First-principles data

At the rev-vdW-DF2 level, NHNH adsorbed on the Mo(110) surface shows a ΔE_ZPE,ads of 0.06 eV, a sum of net atomic Bader charges over the adsorbate of -0.97 e, an adsorption-induced work function shift Δφ for a surface area of 1.12 nm² per adsorbate of -0.55 eV and a highest harmonic vibrational frequency of the adsorbate of 3349 cm-1. At the rev-vdW-DF2 level, cyclo-CH2CH2CH2CH2CH2 adsorbed on the Al/Rh-terminated RhAl(110) surface shows a ΔE_ZPE,ads of -0.05 eV, a sum of net atomic Bader charges over the adsorbate of -0.02 e, an adsorption-induced work function shift Δφ for a surface area of 1.01 nm² per adsorbate of -0.62 eV and a highest harmonic vibrational frequency of the adsorbate of 2996 cm-1. At the rev-vdW-DF2 level, H2* on Al-terminated Al3Ta(110) shows a ΔE_ZPE,ads of 0.03 eV, a sum of net atomic Bader charges over the adsorbate of -0.02 e, an adsorption-induced work function shift Δφ for a surface area of 1.4 nm² per adsorbate of -0.01 eV and a highest harmonic vibrational frequency of the adsorbate of 4256 cm-1. According to rev-vdW-DF2, CoH(PF3)4* on Si-terminated CoSi2(111) has a ΔE_ZPE,ads of 0 eV, a sum of net atomic Bader charges over the adsorbate of -0.14 e, an adsorption-induced work function shift Δφ for a surface area of 1.49 nm² per adsorbate of -0.02 eV and a highest harmonic vibrational frequency of the adsorbate of 1841 cm-1. According to rev-vdW-DF2, HCN adsorbed on Cu(111) has a ΔE_ZPE,ads of 0.03 eV, a sum of net atomic Bader charges over the adsorbate of -0.04 e, an adsorption-induced work function shift Δφ for a surface area of 0.9 nm² per adsorbate of -1.46 eV and a highest harmonic vibrational frequency of the adsorbate of 3351 cm-1. According to rev-vdW-DF2, CH2CHCHCH2 adsorbed on the Rh(211) surface has a ΔE_ZPE,ads of 0.02 eV, a sum of net atomic Bader charges over the adsorbate of -0.15 e, an adsorption-induced work function shift Δφ for a surface area of 1.07 nm² per adsorbate of -0.61 eV and a highest harmonic vibrational frequency of the adsorbate of 3076 cm-1. According to rev-vdW-DF2, CH3C(CH2)CH3* on Al-terminated RuAl(100) has a ΔE_ZPE,ads of -0.03 eV, a sum of net atomic Bader charges over the adsorbate of -1.47 e, an adsorption-induced work function shift Δφ for a surface area of 1.07 nm² per adsorbate of 0.54 eV and a highest harmonic vibrational frequency of the adsorbate of 2943 cm-1. At the rev-vdW-DF2 level, Ni(dmap)2 adsorbed on Al/Ni-terminated NiAl(110) (dmap: 1-dimethylamino-2-propoxide) shows a ΔE_ZPE,ads of 0 eV, a sum of net atomic Bader charges over the adsorbate of -0.77 e, an adsorption-induced work function shift Δφ for a surface area of 1.64 nm² per adsorbate of -1.58 eV and a highest harmonic vibrational frequency of the adsorbate of 3080 cm-1.